DFT results

Task: estimate the TPSSh result for As4Te3S3 [Cm] (remark: doubtful: it includes the strain energy of another functional's geometry).
Answer: energy of mixing from As2Te3 and As2S3 in the C2/m structure 13.81 meV/atom

Task: estimate the vdW-DF-C09 result for As4TeS5 [Cm] (remark: doubtful: it includes the strain energy of another functional's geometry).
Answer: energy of mixing from As2Te3 and As2S3 in the C2/m structure 1.776 meV/atom